DFT results

trigonal ScInN2 (P3m1, #156), (0001) biaxial strain, ε = -1% | PBEsol on HSE06 bands with spin–orbit coupling (remark: doubtful) | hole mobility at 300 K (normal to the strained plane) 0.210 cm²/(V s)